Computed values

When heavily Se-doped In$_{2}$O$_{3}$ (Ia-3) with 1.04% substitution on the O sublattice (4.8×10²⁰ cm⁻³) (periodic array of neutral dopants, at the undoped r2SCAN lattice, site symmetry 1) is calculated with r²SCAN (remark: not checked against measurements), the average distance from Se to its nearest neighbors is 2.497 Å, the distance from Se to its closest neighboring atom is 2.415 Å, the max. Se NN distance is 2.571 Å, the off-site displacement of the selenium atom is 0.31 Å and the average nearest-neighbor distance of the replaced atom in the undoped crystal is 2.188 Å.